DFT results

Q: What does HSE give for tetragonal Sr₃Mn₂O₆ in I4/mmm?
A: The clamped-ion dielectric permittivity ε(∞) is 4.39, the refr. index is 2.10, the linear birefringence is 0.106, the sub-bandgap reflectance is 0.125 and the electronic polarizability αe is 18.8 Å³ per formula unit.

Task: estimate the HSE result for Fe-1212 (Sr₂YCu₂FeO₇) in Ima2.
Answer: clamped-ion dielectric permittivity ε(∞) 4.37, refr. index 2.09, linear birefringence 0.105, sub-bandgap reflectance 0.125 and electronic polarizability αe 21.3 Å³ per formula unit

Task: estimate the HSE result for Ba3BN3 in P4/mmm.
Answer: clamped-ion dielectric permittivity ε(∞) 5.13, refr. index 2.26, linear birefringence 0.440, sub-bandgap reflectance 0.150 and electronic polarizability αe 20.4 Å³ per formula unit

Task: estimate the r2SCAN+U and HSE06 result for ZnMn2SnO6 in R3.
Answer: clamped-ion dielectric permittivity ε(∞) 6.49, lattice contribution to the permittivity ε_latt 10.0, refr. index 2.55, linear birefringence 0.092, sub-bandgap reflectance 0.190 and electronic polarizability αe 16.8 Å³ per formula unit

Task: estimate the HSE result for monoclinic Gd₂TiO₅ in P2₁/c.
Answer: clamped-ion dielectric permittivity ε(∞) 3.82, refr. index 1.95, linear birefringence 0.116, sub-bandgap reflectance 0.104 and electronic polarizability αe 13.3 Å³ per formula unit

Task: estimate the HSE result for orthorhombic NaAl(CO₃)(OH)₂ in Imma.
Answer: clamped-ion dielectric permittivity ε(∞) 2.31, refr. index 1.52, linear birefringence 0.123, sub-bandgap reflectance 0.043 and electronic polarizability αe 7.07 Å³ per formula unit
Experimentally, it has a refractive index of 1.53 (dawsonite).

Task: estimate the HSE result for RbZn4(BO3)3 in P2/c.
Answer: clamped-ion dielectric permittivity ε(∞) 2.67, refr. index 1.63, linear birefringence 0.077, sub-bandgap reflectance 0.058 and electronic polarizability αe 18.6 Å³ per formula unit

Task: estimate the r²SCAN result for trigonal Zn₄B₂S₆O₂₅ in P-3.
Answer: clamped-ion dielectric permittivity ε(∞) 2.73, lattice contribution to the permittivity ε_latt 4.61, refr. index 1.65, linear birefringence 0.008, sub-bandgap reflectance 0.060 and electronic polarizability αe 36.3 Å³ per formula unit